TPSS predicts that tetragonal TaMoCo6 in P4/mmm, #123 has a density of states within about 0.2 eV of the Fermi level of 0.684 states/eV per atom, a spin polarisation near the Fermi level of 3.77 % and a largest spin moment on one atom of 0.460 μB.